First-principles data

According to HSE06-D3(BJ), the band of the Si-O stretch of O bonded to Hf and Si (mixed with the Hf-O stretch of O bonded to Hf and Si; one mode per cell) at the reacting site after the step O-HfCl3* + H2Se → O-HfCl2(SeH)* + HCl (earlier: HfCl4 binds at O-H and loses Cl as HCl) on (101)-oriented alpha-cristobalite SiO2 with 4.9 Q3 Si-OH surface sites per nm² (cell area 1.6 nm²) (remark: the product may have lower forms) has a mean bond length ⟨r⟩ of the stretching bonds of 1.615 Å.